{"compound": "tetragonal GaMn2Ta", "space_group": "P4/mmm", "system": "biaxially strained by +2.4% in the (001) plane", "method": "DFT (LDA)", "orbital moment of the most magnetic element [μB]": 0.053, "energy relative to the unstrained cell [meV/atom]": 14.05, "mean in-plane stress, positive in tension [GPa]": 7.525}
{"compound": "FeRh2In", "space_group": "P4/mmm", "method": "WC", "orbital moment of the most magnetic element [μB]": 0.063}
{"compound": "cubic GaPdRhNi", "space_group": "F-43m", "method": "DFT-PBEsol", "orbital moment of the most magnetic element [μB]": 0.075}
{"compound": "hexagonal Pd3V", "space_group": "P63/mmc", "system": "biaxially strained by +0.75% in the (0001) plane", "method": "DFT (r2SCAN)", "remark": "doubtful", "orbital moment of the most magnetic element [μB]": 0.007, "energy relative to the unstrained cell [meV/atom]": 1.867, "mean in-plane stress, positive in tension [GPa]": 1.985}
{"compound": "Fe2MnPdNi4", "space_group": "P4/mmm", "method": "DFT (LDA)", "orbital moment of the most magnetic element [μB]": 0.067, "Poisson's ratio (Hill average)": 0.289, "longitudinal speed of sound in a polycrystal [km/s]": 5.969, "transverse speed of sound in a polycrystal [km/s]": 3.254, "elastic Debye temperature [K]": 488.2}
{"compound": "cubic SnAu2Mn", "space_group": "Fm-3m", "system": "under uniaxial strain of -0.75% in the [111] direction", "method": "DFT-PBEsol", "orbital moment of the most magnetic element [μB]": -0.007, "energy relative to the unstrained cell [meV/atom]": 0.301, "uniaxial stress, positive in tension [GPa]": -0.685}
{"compound": "CoAg", "space_group": "R-3m", "system": "at 4 GPa", "method": "DFT (LDA)", "orbital moment of the most magnetic element [μB]": 0.089}
{"compound": "tetragonal Pt2MnSb", "space_group": "I4/mmm", "method": "DFT (LDA)", "orbital moment of the most magnetic element [μB]": 0.015}
{"compound": "cubic SnMn3", "space_group": "Fm-3m", "system": "under uniaxial strain of -1.5% in the [001] direction", "method": "r2SCAN+rVV10", "remark": "not the ground state; doubtful", "orbital moment of the most magnetic element [μB]": 0.008, "energy relative to the unstrained cell [meV/atom]": 0.168, "uniaxial stress, positive in tension [GPa]": -0.137}
{"compound": "trigonal manganese disulfide", "space_group": "P-3m1", "method": "DFT (LDA)", "orbital moment of the most magnetic element [μB]": -0.001}
{"compound": "MnCdAl2", "space_group": "I4/mmm", "system": "on the lattice of MnGaAl2", "method": "DFT (r2SCAN)", "remark": "doubtful", "orbital moment of the most magnetic element [μB]": 0.009}
{"compound": "tetragonal Rh2CrCa", "space_group": "P4/mmm", "system": "at 9 GPa", "method": "DFT-PBEsol", "orbital moment of the most magnetic element [μB]": 0.025}
{"compound": "tetragonal InCoFe", "space_group": "I4mm", "method": "WC", "orbital moment of the most magnetic element [μB]": 0.084}
{"compound": "cubic AlFeOsTi", "space_group": "F-43m", "system": "+3.6% biaxial strain parallel to (001), zero out-of-plane strain", "method": "DFT (LDA)", "orbital moment of the most magnetic element [μB]": 0.077, "energy relative to the unstrained cell [meV/atom]": 49.66, "mean in-plane stress, positive in tension [GPa]": 16.10}
{"compound": "tetragonal GaNi2Fe", "space_group": "P4/mmm", "system": "at 7.5 GPa", "method": "DFT (r2SCAN)", "remark": "doubtful", "orbital moment of the most magnetic element [μB]": 0.047}
{"compound": "gamma-manganese(II) sulfide", "space_group": "P63mc", "method": "DFT-PBEsol", "remark": "not the ground state", "orbital moment of the most magnetic element [μB]": 0.004}
{"compound": "Fe3Al", "space_group": "Fm-3m", "system": "+1.5% uniaxial strain along [110]", "method": "DFT (LDA)", "orbital moment of the most magnetic element [μB]": 0.039, "energy relative to the unstrained cell [meV/atom]": 1.993, "uniaxial stress, positive in tension [GPa]": 3.886}
{"compound": "VFeCoGa", "space_group": "F-43m", "system": "+1.6% uniaxial strain along [001], other dimensions held", "method": "DFT-PBEsol", "orbital moment of the most magnetic element [μB]": 0.004, "energy relative to the unstrained cell [meV/atom]": 2.270, "uniaxial stress, positive in tension [GPa]": 4.043}
{"compound": "orthorhombic FeScC2", "space_group": "Amm2", "system": "+1.6% biaxial strain parallel to (001), zero out-of-plane strain", "method": "DFT (r2SCAN)", "remark": "doubtful", "orbital moment of the most magnetic element [μB]": 0.046, "energy relative to the unstrained cell [meV/atom]": 6.360, "mean in-plane stress, positive in tension [GPa]": 5.703}
{"compound": "orthorhombic NiCoMn2", "space_group": "Cmmm", "method": "DFT-PBEsol", "orbital moment of the most magnetic element [μB]": 0.009}
{"compound": "CsCl-type FeCo", "system": "under uniaxial strain of +0.8% in the [001] direction", "method": "rVV10", "orbital moment of the most magnetic element [μB]": 0.060, "energy relative to the unstrained cell [meV/atom]": 0.347, "uniaxial stress, positive in tension [GPa]": 1.214}
{"compound": "cubic GaRuMnNb", "space_group": "F-43m", "system": "biaxially strained by -1.5% in the (001) plane", "method": "DFT (LDA)", "orbital moment of the most magnetic element [μB]": 0.038, "energy relative to the unstrained cell [meV/atom]": 6.423, "mean in-plane stress, positive in tension [GPa]": -4.848}
{"compound": "rhombohedral Fe2Sb3", "space_group": "R-3c", "system": "biaxially strained by -1.5% in the (0001) plane", "method": "r2SCAN+rVV10", "remark": "doubtful", "orbital moment of the most magnetic element [μB]": 0.098, "energy relative to the unstrained cell [meV/atom]": 3.082, "mean in-plane stress, positive in tension [GPa]": -1.706}
{"compound": "tetragonal Sn2NiCoCa", "space_group": "I-4m2", "method": "DFT (LDA)", "orbital moment of the most magnetic element [μB]": 0.061, "Poisson's ratio (Hill average)": 0.401, "longitudinal speed of sound in a polycrystal [km/s]": 4.034, "transverse speed of sound in a polycrystal [km/s]": 1.643, "elastic Debye temperature [K]": 207.8}